Computed values

CdOZr<sub>3</sub> (Cmcm, orthorhombic) by r²SCAN+rVV10 -> E<sub>f</sub> -1.26 eV atom⁻¹